r2SCAN+rVV10 run on rubidium yttrium silver telluride RbY2AgTe4 [Cmcm, orthorhombic] finished: V_zz(Rb) = 1.10 ×10²¹ V/m², EFG asymmetry parameter η at the Rb site = 0.82, magnitude of the Rb quadrupole coupling constant = 3.56 MHz, highest NQR transition frequency for Rb = 1.97 MHz, V_zz(Ag) = 3.48 ×10²¹ V/m², EFG asymmetry parameter η at the Ag site = 0.96
r2SCAN meta-GGA run on Ba2Cu2CoO2S2 [I4/mmm, tetragonal] finished: V_zz(Ba) = -6.95 ×10²¹ V/m², EFG asymmetry parameter η at the Ba site = 0.27, magnitude of the Ba quadrupole coupling constant = 39.7 MHz, highest NQR transition frequency for Ba = 20.1 MHz, V_zz(Cu) = 0.84 ×10²¹ V/m², EFG asymmetry parameter η at the Cu site = 0.05